Calculated properties

HSEsol gives Be on Si's site next to S on C's site in 4H-SiC in P63mc (in its lowest form at each charge) (remark: not checked against measurements) a lowest principal value of the elastic dipole (positive if it expands the crystal) (charge +1, Fermi level at the valence band top) of 7.5 eV, a middle principal value of the elastic dipole (positive if it expands the crystal) (charge +1, Fermi level at the valence band top) of 9.7 eV and a highest principal value of the elastic dipole (positive if it expands the crystal) (charge +1, Fermi level at the valence band top) of 13.2 eV.

LC-ωPBE-D3(BJ)/SMD//B3LYP-D4 gives aqueous-phase scission of the germanium–oxygen bond in Ge(OGeH3)(OH)2-OGeH3 (a molecular model for GeO2) by H2O2 (whose oxygen–oxygen bond stays intact) (3 further explicit waters, etchant at 1 mol/L, associative path) (remark: this method missed its lab check; the change with temperature is unreliable) a log10 of the Eyring rate per bond in s⁻¹ (80 °C, 1 mol/L of etchant) of 2.0.

PBEsol on r2SCAN+rVV10 geometries predicts that (Sb, N) co-doped rutile TiO2 with 1 Sb replacing Ti and 1 N replacing O in 16 formula units (lowest arrangement found, stress-free, space group Fmm2, the ideal rutile cell's axes a ≤ b) (remark: this method missed its lab check) has an optical permittivity along a of 7.16, an optical permittivity along b of 7.16 and an optical permittivity along c of 8.67.

HSE06 at r2SCAN's lattice predicts that an interstitial H atom next to substitutional F on the O site in cubic scandium sesquioxide (charge 0, C1 symmetry, local vibrational mode: the 3rd highest of 3) has a harmonic wavenumber (80-site cell, one k-point) of 928 cm-1.

HSE06 on r2SCAN geometries predicts that an O atom (bonded to 4 Zn at 1.91 to 1.98 Å) in a-In–Ga–Zn–O with cation ratio In:Ga:Zn = 5:1:6 (defect-free, quenched sample 5) (remark: such values missed their lab check; a learned potential made the glass) has a quadrupole coupling C_Q of ¹⁷O of 0.50 MHz.

HSE06 on r2SCAN geometries predicts that Zn2SnO4 (P4122) with F on 3.12% of the O sites (1.5×10²¹ cm⁻³) (periodic array of neutral dopants, site beside 3 Zn and 1 Sn, at the undoped r2SCAN lattice, site symmetry 1, no spin-orbit coupling) (remark: this method missed its lab check; another form is close in energy, and other methods may prefer it) has an optical effective mass along c (undoped host with as many electrons in rigid bands) of 0.449 m_e and an optical effective mass perpendicular to c (undoped host with as many electrons in rigid bands) of 0.457 m_e.

HSE06 gives substitutional F on the O site next to substitutional Ca on the Y site in cubic yttrium sesquioxide (charge +1, spin 1/2, on the Y site with 6 O at a mean 2.28 Å, about C1 symmetry, nucleus: O with 3 Y at 2.31 to 2.55 Å and 1 Ca at 2.48 Å, with the most spin) a net p spin on the atom (in its PAW sphere) of 0.631 electrons.

r2SCAN+rVV10 predicts that the etch step (*Ge)2(*GeH)GeF + F(g) → (*Ge)(*GeH)GeF2 + *Ge• (F• breaking the Ge-Ge back bond) on (2×1)-reconstructed Ge(100) carrying one H on every dimer atom (1.28 nm² cell) (remark: not checked against measurements; its electronic state is in doubt) has a reaction energy (from the separated reactants to the product, at the best site found) of -3.17 eV.

HSE06 predicts that substitutional N on the O site next to substitutional Li on the Mg site in magnesium monoxide in Fm-3m (charge -1, spin 1/2, about C4v symmetry, nucleus: Mg with 5 O at 2.06 to 2.11 Å and 1 N at 2.14 Å, 2.14 Å from the atom with the most spin) (remark: the isotropic part lacks core polarization) has a principal ²⁵Mg hyperfine value (smallest in size) of -8.88 MHz, a principal ²⁵Mg hyperfine value (middle in size) of -8.88 MHz and a principal ²⁵Mg hyperfine value (largest in size) of -16.1 MHz.

HISS predicts that an interstitial O atom next to substitutional O on the N site in β-trisilicon tetranitride (on the N site with 3 Si neighbours at a mean 1.73 Å, net spin 1 μB at charge 0 and 0 μB at charge -1) (remark: such values missed their lab check) has an effective phonon energy (charge 0, along the 0/-1 configuration coordinate) of 42 meV, a relaxation energy (charge -1, from the geometry of charge 0) of 1.45 eV, a Huang Rhys factor (charge -1, from the geometry of charge 0) of 32, an effective phonon energy (charge -1, along the 0/-1 configuration coordinate) of 41 meV and an emission width at 0 K (electron capture at charge 0) of 0.56 eV.

HSE06 predicts that substitutional Ti on the Hf site next to substitutional S on the O site in monoclinic hafnium(IV) oxide (charge -1, spin 1/2, on the O site with 3 Hf at a mean 2.08 Å, about C1 symmetry, nucleus: Ti with 5 O at 1.91 to 2.20 Å and 1 S at 2.31 Å, part of the defect and with the most spin) (remark: transition-metal guests' couplings missed their lab check; much of the isotropic part may be the PAW potential's error; the orbital term is left out, and may be large) has an isotropic ⁴⁷Ti hyperfine coupling a of 34.9 MHz.

HSE06 on r2SCAN geometries predicts that an In atom (bonded to 6 O; 2.72 Å from the defect) at interstitial H (charge +1; as a hydroxyl; nearest metals Zn at 2.3 Å, Zn at 2.4 Å, In at 2.5 Å, Zn at 2.5 Å and Zn at 2.6 Å) in amorphous indium zinc oxide with an atomic In:Zn ratio of 1:2 (remark: such values missed their lab check, which had only other elements; a learned potential made the glass) has a quadrupole coupling C_Q of ¹¹⁵In of -96 MHz.

rev-vdW-DF2 predicts that an ordered monolayer of the carboxylic acid C8H8O2 (R-COOH → RCOO* + ½ H2, R = benzyl) on bare Ru(0001) (4.54 molecules per nm², 2 per cell) (remark: this kind of calculation missed its lab check; such changes were mostly too negative) has a change in work function on coating of -1.39 eV.

LDA on r2SCAN+rVV10 geometries predicts that a shorted capacitor of polar (Pca21) Hf0.5Zr0.5O2 (111) between Ir(111) electrodes (6 cation planes thick, ordered alloy, fcc Ir strained to fit the film, abrupt single-domain model, polarization counted from cubic fluorite, with 1/2 O removed and 1/2 F added for each outermost cation at its top interface, at the top electrode) (remark: the same calculation in r2SCAN+rVV10 missed its lab check; includes any change in the interface's bonding) has a change in the electron barrier on polarization switching (pointing away from the electrode minus toward it) of -0.21 eV.

r2SCAN ΔSCF on r2SCAN+rVV10 geometries predicts that a surface Al atom (bonded to 3 N, and to Cl of the adsorbate; 1.7 Å below the adsorbate-free surface's top heavy atom; one of 2 alike) beside intact adsorbed ZrCl4 on F/AlN(0001) at θ = 0.75 F per surface Al (coverage 1.00 per nm²) (remark: its lab check passed, but had no case like this; the slab has an unscreened polarization field; the slab's own field lowers the top's lines by roughly 0.55 eV against the substrate's; a bond of the surface opens) has a core-level Al 2p3/2 binding-energy shift (relative to the substrate's own line) of 0.30 eV and an initial-state part of the Al 2p3/2 shift (relative to the substrate's own line) of 0.23 eV.

ωB97M-V/SMD//B3LYP-D4 gives the Si(GeH3)(OH)F-GeH3 + HO2⁻ reaction in aqueous solution (Si–Ge bond oxidation, SiGe cluster model) (3 further explicit waters, etchant at 1 mol/L, multistep oxidation) (remark: this method missed its lab check) a Gibbs energy of the product complex relative to the separated reactants (25 °C) of -486.4 kJ/mol.